Computed values

Compound, Space group, System, Theory, Result
Zr2Ti2Hf3Si5, C2, -, r²SCAN, density of states within about 0.4 eV of the Fermi level 0.618 states/eV per atom
trigonal NbWMo2Se8, "P3m1, #156", -, PBEsol, density of states within about 0.4 eV of the Fermi level 0.219 states/eV per atom
monoclinic WSnS3Te, "P21/m, #11", -, LDA, density of states within about 0.4 eV of the Fermi level 0.332 states/eV per atom
TiSi, Cmcm, -, PBE, density of states within about 0.4 eV of the Fermi level 0.588 states/eV per atom
Pt5SSe5Te4, P3m1, -2% biaxial strain in the (0001) plane, LDA, density of states within about 0.4 eV of the Fermi level 0.334 states/eV per atom
orthorhombic WTiO4, "Pmn21, #31", "biaxial ε_∥ = +2%, (001) plane", MS2, density of states within about 0.4 eV of the Fermi level 0.409 states/eV per atom
trigonal Sn4C9Si3, "P3m1, #156", "biaxial ε_∥ = +1.6%, (0001) plane", rVV10, "density of states within about 0.4 eV of the Fermi level 0.156 states/eV per atom; energy relative to the unstrained cell 6.731 meV/atom; mean in-plane stress, positive in tension 4.850 GPa"
orthorhombic HfZrNi2Al2, "Amm2, #38", -, PBE, density of states within about 0.4 eV of the Fermi level 0.501 states/eV per atom